[PW91] Sr₂HfZrO₆(100) surface [I4/m], 11.5 Å thin film: computed band gap = 3.9 eV
[LDA] HfTi2N3 [P-3m1], (10-10) surface, 5.3 Å film: work function = 3.9 eV